At the RPBE on r2SCAN+rVV10 geometries level, Cr adatom on freestanding O-doped divacancy graphene with 4 O atoms substituted at the vacancy edge (remark: the same calculation in r2SCAN+rVV10 missed its lab check) shows a binding energy (at its deepest site, against the free atom, positive if bound) of 0.99 eV and an energy relative to an adatom on the pristine sheet (at its deepest site) of -1.03 eV. According to scalar-relativistic LDA, a pair of neutral Ar and Y atoms in vacuum (lowest-energy electronic solution found, head-on encounter, energy as E$_{CM}$) (remark: not checked against measurements) has a distance of closest approach (at 1000 eV) of 0.545 Å and a distance of closest approach (at 3000 eV) of 0.3726 Å. At the ωB97M-V//ωB97X-D3(BJ) level, the gas-phase dissociative electron attachment e⁻ + SbH2(NMe2) → SbH(NMe2) + H⁻ (remark: not checked against measurements) shows a thermochemical threshold energy at 0 K of 1.88 eV. At the rev-vdW-DF2//r2SCAN+rVV10 level, the etch step *NbOCl2 + *Cl → NbOCl3(g) (the Nb is an adatom, and takes Cl from the terrace) on Nb(110) with its terrace covered by 0.8 Cl per nm² (1.23 nm² slab cell) (remark: not checked against measurements) shows a reaction energy (to the separated products) of 5.04 eV, a reaction energy (to the adsorbed products, before desorption) of 0.31 eV, a desorption energy of the gaseous product of 4.73 eV, a reaction energy (to the adsorbed product in its lowest form found) of 0.02 eV and a desorption energy of the gaseous product (from its lowest adsorbed form found) of 5.02 eV. At the HSE06 (partly with r2SCAN force constants) + T-matrix and Boltzmann transport level, $\mathrm{Co_{B}}$ in zincblende BP (space group F$\bar{4}$3m) (q = +1, 1 unpaired spin, defect density 1e20 cm⁻³, without phonon-carrier scattering) (remark: the same calculation in r2SCAN missed its lab check on dopants that give free carriers; leaves out scattering by the defect's spin or reorientation; rough, as its spin state depends on the k-points) shows a mean phonon-defect scattering rate from the mass change alone (1.5 THz) of 0.088 ns⁻¹, a mean phonon-defect scattering rate from the mass change alone (2 THz) of 0.30 ns⁻¹, a mean phonon-defect scattering rate from the mass change alone (3 THz) of 2.0 ns⁻¹, a mean phonon-defect scattering rate from the mass change alone (4 THz) of 10 ns⁻¹, a mean phonon-defect scattering rate from the mass change alone (6 THz) of 180 ns⁻¹ and a mean phonon-defect scattering rate from the mass change alone (8 THz) of 84 ns⁻¹. According to r2SCAN-D4//ωB97X-D3(BJ), gaseous ZrCp(NH2)⁻ (doublet, anion of: amido(cyclopentadienyl)zirconium) (remark: a ground state's spin is unsure) has an electronic energy of the quartet relative to the doublet of -0.05 eV. At the PBEsol ΔSCF on r2SCAN+rVV10 geometries level, an F atom (bonded to Mo; F-Mo 1.84 Å) of intact adsorbed MoF6 on (111)-oriented TiN with O on every N site of the next growth layer and H attached to one of every three such O atoms (surface coverage 1.08 nm⁻²) (remark: not checked against measurements; an idealized termination; may be in another magnetic state; a bond of the surface opens) shows a core-level F 1s binding-energy shift (relative to F bonded to Mo in gaseous MoF6, after adding the adsorbate-free surface's work function) of -5.13 eV. According to rev-vdW-DF2, SiCl$_3$N(CH$_3$)$_2$ on Si-terminated TiSi(210) (b < c < a setting) (remark: this method missed its lab check) has an adsorption energy (negative if bound) of -0.88 eV and a formation energy (against CH4(g), NH3(g), SiH4(g), HCl(g) and H2(g)) of -1.97 eV. According to ωB97X-D3(BJ), gaseous Mo(Me-amd)⁺ (quintet, cation of: (N,N'-dimethylacetamidinato)molybdenum) has a zero-point energy of 3.592 eV. At the transition-state theory on rev-vdW-DF2//r2SCAN+rVV10 level, MoCl5 adsorbed on a full inhibitor layer of bis(dimethylamino)dimethylsilane (bound by SiMe2(NMe2)2 → SiC6H17N2* + ½ H2; 2.0 per nm²), less one molecule per cell, on clean (110) facet of Mo (1.54 nm² periodic slab, gas held at 10 Pa) (remark: not checked against measurements; its electronic state is in doubt; the inhibitors move aside, over an unknown barrier; with estimated vibrations) shows a log10 of the equilibrium fractional coverage by the intact molecule, ignoring reactions (400 °C) of 0.0. At the RPBE-D3//r2SCAN+rVV10 level, CH$_2$/α-cristobalite SiO$_2$(101), single-silanol density 4.9 nm⁻² (molecular adsorption, coverage 0.61 nm⁻²) (remark: the same calculation in r2SCAN+rVV10 missed its lab check; at best metastable, as a reacted form is lower in r2SCAN+rVV10) shows an adsorption energy (negative if bound) of -0.63 eV. According to LAK on r2SCAN geometries, a Ga atom (bonded to 5 O; to 4 O without the defect; 3.95 Å from the defect) at an O vacancy holding two H (charge 0; as two H on metals; the missing O was bonded to 1 In, 1 Ga and 1 Zn; nearest metals Ga at 1.7 Å, Zn at 1.8 Å, In at 2.7 Å, Zn at 2.8 Å and In at 3.5 Å) in low-density amorphous InGaZnO$_4$ (5.24 g/cm³) (remark: such values missed their lab check; a learned potential made the glass) has a quadrupole coupling C_Q of ⁷¹Ga of -24.3 MHz. According to transition-state theory on HSE06-D3(BJ)//r2SCAN+rVV10 with a CCSD(T) cluster correction, the etch step (*Ge)(*Si)SiF2 + HF(g) → (*Ge)SiF3 + *SiH (HF breaking the Si-Si back bond; once the site has reacted with 1 HF) on Si0.5Ge0.5(100)-(2×1), with one H on each dimer atom (at the Si that starts bonded to F at 1.60, F at 1.61, Si at 2.35 and Ge at 2.39 Å, whose 2.35 Å bond breaks, 1.22 nm² cell) (remark: r2SCAN+rVV10 missed its lab check on barriers; one random arrangement of the alloy) has a log10 of the rate of crossing the barrier in s⁻¹ (from the gas at 1 Torr, per free site, 25 °C) of -23.4, a log10 of the rate of crossing the barrier in s⁻¹ (from the gas at 1 Torr, per free site, 250 °C) of -12.1, a log10 of the rate of crossing the barrier in s⁻¹ (from the gas at 1 Torr, per free site, 600 °C) of -6.0, a log10 of the rate constant of crossing the barrier in s⁻¹ (from the adsorbed state, 25 °C) of -17.2 and a log10 of the rate constant of crossing the barrier in s⁻¹ (from the adsorbed state, 250 °C) of -4.6. At the harmonic transition-state theory on RPBE//rev-vdW-DF2 level, the step NH$_3$* + F* → NH$_2$* + HF* on Al$_3$Ti(110) with Al termination shows a log10 of the backward rate constant in s⁻¹ (300 °C, per site at unit coverages) of 7.7. According to ωB97M-V//ωB97X-D3(BJ), an intermediate of the gas-phase ligand exchange MoF6 + TiCl4 → MoClF5 + TiCl3F (singlet, with both the old and the new bonds) (remark: not checked against measurements) has an enthalpy at 298 K relative to the separated reactants of 38.3 kJ/mol. At the r2SCAN+rVV10 level, a surface Co atom (bonded to 9 Co, and to Cl of the adsorbate; 0.1 Å above the adsorbate-free surface's top heavy atom; one of 3 alike) beside reacted SiHCl3 (split into Cl2Si (on Co), H (on Co) and Cl (on Co)) on uncovered (0001) face of cobalt (surface coverage 1.19 nm⁻²) (remark: other products may be lower) shows a shortest bond length Co-Co of 2.42 Å, a longest bond length Co-Co of 2.55 Å and a bond length Co-Cl (to the adsorbate) of 2.33 Å.